First-principles data

Cu3Pb (space group I4/mmm) | DFT-LDA | density of states within about 0.2 eV of the Fermi energy: 0.290 states/eV per atom | ⟨v_F⟩: 8.776 10⁵ m/s
GdMnRuPb2 (space group I-4m2) | SOGGA11 | density of states within about 0.2 eV of the Fermi energy: 0.957 states/eV per atom | spin polarization around the Fermi energy: -38.97 % | max. atomic spin moment m_s: 6.819 μ_B
CaLaZn (space group I4mm), -0.8% [100] uniaxial strain | r²SCAN | density of states within about 0.2 eV of the Fermi energy: 0.842 states/eV per atom | ⟨v_F⟩: 2.885 10⁵ m/s | E(ε) − E(0): 0.363 meV/atom | stress along the uniaxial loading direction (positive for tension): -0.350 GPa
Y6Al2CN (space group P4/mmm) | OFR2 | density of states within about 0.2 eV of the Fermi energy: 0.311 states/eV per atom
Ta7Ni (space group Im-3m), ε_biax = +2.25% in the (110) plane | r²SCAN+rVV10+SOC | density of states within about 0.2 eV of the Fermi energy: 1.012 states/eV per atom
LuPt2Al2 (space group P4/nmm) | r²SCAN (remark: doubtful) | density of states within about 0.2 eV of the Fermi energy: 0.433 states/eV per atom
rhombohedral Bi (space group R-3m) | rev-vdW-DF2 | density of states within about 0.2 eV of the Fermi energy: 0.115 states/eV per atom
ordered BaZn3.5Cd0.5 (space group P-4m2), -1% [110] uniaxial strain | r²SCAN | density of states within about 0.2 eV of the Fermi energy: 0.667 states/eV per atom | E(ε) − E(0): -0.042 meV/atom | stress along the uniaxial loading direction (positive for tension): -0.012 GPa